| formula | space group | theory | result |
|---|---|---|---|
| AgAuZn5 | Imma | r²SCAN | Ag 4d contribution to N(EF) in states per eV per Ag atom 0.030; Au 5d contribution to N(EF) in states per eV per Au atom 0.044; Zn 3d contribution to N(EF) in states per eV per Zn atom 0.004 |
| cubic SnZnRu2 | Fm-3m | r²SCAN | calculated band-gap energy 0.0 eV |